At the PBEsol level, BaThTe<sub>4</sub> (C2/m) (remark: without LO-TO splitting) shows a highest Γ-point phonon frequency of 171 1/cm.
According to SevenNet-0 (machine-learned potential), ZrGaH3 (Cmcm) (remark: without LO-TO splitting) has a highest Γ-point phonon frequency of 1441 1/cm.